At the rev-vdW-DF2 level, Zn(C2H5)2 adsorbed on Mo(110) with an I precoverage of 5.3 nm⁻² (1.12 nm² cell) shows a d(Zn_ads–Mo_surf), shortest of 2.68 Å, a d(C_ads–Mo_surf), shortest of 2.69 Å, a longest Zn-C bond length in the adsorbate of 2.07 Å and a longest C-C bond length in the adsorbate of 1.54 Å.